When CsLaCdSe<sub>3</sub> in Cmcm is calculated with hybrid DFT (HSE06), the formation enthalpy is -1.6 eV atom⁻¹. When Mg4Sn3GeAs8 in P1 (+2% uniaxial strain along [001], other dimensions held) is calculated with DFT (PBEsol), the hole eff. mass (directional harmonic avg.) is 0.151 m₀, the energy relative to the unstrained structure is 2.437 meV atom⁻¹ and the uniaxial stress (+ tensile, − compressive) is 1.567 GPa. We ran evGW0@r²SCAN on CdZn<sub>3</sub>GeO<sub>6</sub> in R3m (using the CdZn<sub>3</sub>SnO<sub>6</sub> cell parameters) and found that its calculated band gap is 1.0 eV. We ran DFT (r2SCAN) on CaMoMnP2 in I-4m2 (on the lattice of CaCrMnP2) (remark: doubtful: it relaxed to a cell whose proportions differ from the given one's by over 8%) and found that its calculated band gap is 0.0 eV. When NaAgIn<sub>2</sub>Se<sub>4</sub> in Fmm2 is calculated with r²SCANh, the calculated band gap is 1.4 eV. When hexagonal SrNiO<sub>3</sub> (ε = +3% along [1-100], all other strain components zero) is calculated with DFT (PBEsol), the calculated band gap is 1.1 eV. We ran hybrid DFT (HSE06) on Ti<sub>10</sub>Zn<sub>8</sub>InGa in I4/mmm and found that its average volume per atom is 16 Å³/atom. When WCr4 in I4/m is calculated with MACE-MPA-0 (machine-learned potential), the average volume per atom is 13 Å³/atom. We ran DD-RSH-CAM on C<sub>2</sub>F<sub>6</sub>Hg<sub>2</sub>O<sub>6</sub>S<sub>2</sub> in P-1 and found that its calculated band gap is 6.9 eV. We ran AM05 on BaLa<sub>2</sub>Ir in R-3m (under biaxial strain of -0.5% in the (0001) plane) (remark: doubtful) and found that its average electron speed at the Fermi level is 2.937 10⁵ m/s. We ran hybrid DFT (HSE06) on Nb2Ru5 in R-3m (on the lattice of Mo2Ru5) and found that its calculated band gap is 0.0 eV. We ran SevenNet-l3i5 (machine-learned potential) on Fe<sub>7</sub>Ge in Fm-3m and found that its lowest ω<sub>opt</sub>(Γ) (< 0 if imaginary) is 85.33 cm-1. When K<sub>3</sub>AsP<sub>2</sub> in C2/c (under uniaxial strain of +1.6% in the [100] direction) is calculated with PET-MAD-S 1.6 (machine-learned potential), the average volume per atom is 33 Å³/atom. We ran DFT (r2SCAN) on MgGe<sub>6</sub> in Cmcm (using the NaGe<sub>6</sub> cell parameters) and found that its density of states N(E) averaged over approximately E<sub>F</sub> ± 0.4 eV is 0.300 states/eV per atom. We ran DFT (r2SCAN) on Pt<sub>2</sub>NiSi<sub>3</sub> in R3m and found that its formation enthalpy is -0.5 eV atom⁻¹. When HfGe<sub>2</sub>SiO<sub>8</sub> in Cmmm is calculated with HSE06@PBE, the calculated smallest valence-to-conduction band gap at the same k-point is 4.228 eV. When MoPtCo<sub>6</sub> in P4/mmm is calculated with LDA (VWN), the calculated band gap is 0.0 eV. When Ti<sub>4</sub>CuNi in P4/mmm is calculated with r²SCAN+rVV10, the formation enthalpy is -0.2 eV atom⁻¹. When La<sub>4</sub>NbSe<sub>2</sub>S in Fmmm is calculated with DFT (PBEsol), the average volume per atom is 27 Å³/atom. We ran OFR2 on V<sub>2</sub>W<sub>2</sub>S<sub>7</sub>Te in P3m1 (using the Nb<sub>2</sub>W<sub>2</sub>S<sub>7</sub>Te cell parameters) and found that its total magnetic moment per atom is 0.1 Bohr magnetons per atom. When C<sub>10</sub>H<sub>18</sub>Br<sub>2</sub>N<sub>4</sub>O<sub>2</sub>Sn in P-1 is calculated with HSE06+BSE, the exciton binding energy (lowest direct state) is 1.101 eV, the first bright exciton energy E<sub>X</sub> is 3.781 eV and the n<sub>BSE</sub>(589 nm) is 1.829. We ran DFT (r2SCAN) on Ti<sub>3</sub>Co<sub>2</sub>Au<sub>3</sub> in P-62m (under 4 GPa pressure) and found that its volumetric strain is -2.141 %. When Ga<sub>6</sub>PAs<sub>5</sub> in C2 is calculated with hybrid DFT (HSE06), the effective mass of electrons is 0.07 m₀. We ran hybrid DFT (HSE06) on LaHfSbO6 in P312 (+1% biaxial strain in the (11-20) plane) and found that its calculated smallest valence-to-conduction band gap at the same k-point is 5.249 eV, its energy relative to the unstrained structure is 1.619 meV atom⁻¹ and its avg. in-plane stress (+ = tension) is 2.017 GPa.